Within r²SCAN+rVV10, TiCuBi (space group Pmma) is found to have an electrons per atom (filled shells, Ti 3d) of 2.9, a band centre from the Fermi level (filled shells, Ti 3d) of -1.68 eV, an electrons per atom (filled shells, Cu 3d) of 9.6, a band centre from the Fermi level (filled shells, Cu 3d) of -3.59 eV, an electrons per atom (filled shells, Bi 6s) of 1.8 and a band centre from the Fermi level (filled shells, Bi 6s) of -10.84 eV.
the potassium barium rhodium fluoride KBaRhF6 (space group F-43m) was studied in r2SCAN meta-GGA, where its electrons per atom (filled shells, F 2p) equals 5.6 and its band centre from the valence band top (filled shells, F 2p) equals -4.11 eV.
the magnesium protactinium plutonium oxide MgPaPuO6 (space group P-31c) was studied in r²SCAN+U, where its electrons per atom (filled shells, Pa 6d) equals 1.5, its band centre from the valence band top (filled shells, Pa 6d) equals -3.25 eV, its electrons per atom (filled shells, Pa 5f) equals 1.4, its band centre from the valence band top (filled shells, Pa 5f) equals -2.01 eV, its electrons per atom (filled shells, Pu 6d) equals 1.5 and its band centre from the valence band top (filled shells, Pu 6d) equals -3.39 eV.
Within r2SCAN meta-GGA, the Ni-Pd-Ga compound Ni2PdGa3 (space group P4/mmm) is found to have an electrons per atom (filled shells, Ga 4p) of 2.3 and a band centre from the Fermi level (filled shells, Ga 4p) of -4.69 eV.
Cs2ThBr4Cl2 (space group C2/m) was studied in r²SCAN+rVV10, where its electrons per atom (filled shells, Cs 5p) equals 6.0, its band centre from the valence band top (filled shells, Cs 5p) equals -6.35 eV, its electrons per atom (filled shells, Th 6d) equals 2.1, its electrons per atom (filled shells, Th 5f) equals 0.6, its band centre from the valence band top (filled shells, Th 5f) equals -0.84 eV and its electrons per atom (filled shells, Br 4p) equals 5.5.
Within r2SCAN meta-GGA, the Y-Ni-Sn compound Y12Ni5Sn (space group Immm) is found to have an electrons per atom (filled shells, Y 4d) of 2.1, a band centre from the Fermi level (filled shells, Y 4d) of -1.54 eV, an electrons per atom (filled shells, Ni 3d) of 8.9, a band centre from the Fermi level (filled shells, Ni 3d) of -2.05 eV, an electrons per atom (filled shells, Sn 5s) of 1.4 and a band centre from the Fermi level (filled shells, Sn 5s) of -7.60 eV.
Within r²SCAN+rVV10, C16H20AuN4NaO4S6 (space group P-1) is found to have an electrons per atom (filled shells, Au 5d) of 9.1, a band centre from the valence band top (filled shells, Au 5d) of -4.94 eV, an electrons per atom (filled shells, C 2p) of 2.7, a band centre from the valence band top (filled shells, C 2p) of -5.75 eV, an electrons per atom (filled shells, O 2p) of 4.5 and a band centre from the valence band top (filled shells, O 2p) of -4.54 eV.
K4Er(P3O9)2Cl·3H2O (space group P63/m) was studied in r2SCAN meta-GGA, where its electrons per atom (filled shells, K 3p) equals 6.0, its band centre from the valence band top (filled shells, K 3p) equals -10.98 eV, its electrons per atom (filled shells, Er 5d) equals 1.1, its band centre from the valence band top (filled shells, Er 5d) equals -3.93 eV, its electrons per atom (filled shells, H 1s) equals 0.4 and its band centre from the valence band top (filled shells, H 1s) equals -6.76 eV.
Within r2SCAN meta-GGA, RaCuSF (space group P4/nmm) is found to have an electrons per atom (filled shells, Cu 3d) of 9.8, a band centre from the valence band top (filled shells, Cu 3d) of -1.79 eV, an electrons per atom (filled shells, S 3p) of 5.2, a band centre from the valence band top (filled shells, S 3p) of -3.54 eV, an electrons per atom (filled shells, F 2p) of 5.8 and a band centre from the valence band top (filled shells, F 2p) of -5.45 eV.
ordered Ag2Te0.5S0.5 (space group C2/c) was studied in r2SCAN meta-GGA, where its electrons per atom (filled shells, Ag 4d) equals 9.9, its band centre from the Fermi level (filled shells, Ag 4d) equals -4.45 eV, its electrons per atom (filled shells, Te 5s) equals 1.9, its band centre from the Fermi level (filled shells, Te 5s) equals -11.88 eV, its electrons per atom (filled shells, Te 5p) equals 4.8 and its band centre from the Fermi level (filled shells, Te 5p) equals -3.28 eV.
YCuSbO (space group P4/nmm) was studied in r2SCAN meta-GGA, where its electrons per atom (filled shells, Sb 5p) equals 4.0, its band centre from the Fermi level (filled shells, Sb 5p) equals -2.71 eV, its electrons per atom (filled shells, O 2p) equals 4.9 and its band centre from the Fermi level (filled shells, O 2p) equals -4.66 eV.
the scandium iron boride ScFe2B2 (space group I4/mmm) was studied in r2SCAN meta-GGA, where its electrons per atom (filled shells, Sc 3d) equals 1.9, its band centre from the Fermi level (filled shells, Sc 3d) equals -2.87 eV, its electrons per atom (filled shells, Fe 3d) equals 6.7, its band centre from the Fermi level (filled shells, Fe 3d) equals -2.67 eV, its electrons per atom (filled shells, B 2p) equals 2.7 and its band centre from the Fermi level (filled shells, B 2p) equals -3.57 eV.